Calculated properties

r2SCAN gives hexagonal SrIn4Sn (#191) a cell volume per atom of 27.8 Å³ per atom.
r2SCAN gives rhombohedral Sc2NiCu3 (#166) a cell volume per atom of 14.4 Å³ per atom.
r2SCAN predicts that orthorhombic NiPu2ZrS5 (#36) has a cell volume per atom of 19.6 Å³ per atom.
r2SCAN gives tetragonal Ni15CuAl4 (#123) a cell volume per atom of 10.9 Å³ per atom.
r2SCAN+rVV10 gives monoclinic K3YNp2S6 (#12) a cell volume per atom of 26.5 Å³ per atom.
r2SCAN+rVV10 predicts that orthorhombic NiZrSnS3 (#63) has a cell volume per atom of 19.5 Å³ per atom.
r2SCAN gives tetragonal LaCeO2Te (#107) a cell volume per atom of 22.0 Å³ per atom.
r2SCAN predicts that tetragonal Ca2PtGa7 (#115) has a cell volume per atom of 19.2 Å³ per atom.